DFT results

Ge(110) with one F on each top Ge atom, etch step (*Ge)(*GeF)GeF2 + Cl(g) → (*Ge)GeClF2 + *GeF• (Cl• breaking the Ge-Ge chain bond; once the site has reacted with 1 F2), 1.36 nm² surface cell / r²SCAN+rVV10 / bond length of the newly formed Ge–Cl bond in the product state: 2.13 angstrom